Calculations on monoclinic Si4As2S11 in Cm with r2SCAN yield a D_calc of 1.88 g/cc, a formation energy ΔEcp relative to the most competing phases of 47 meV per atom and a cohesive energy Ec of 3.89 eV atom⁻¹.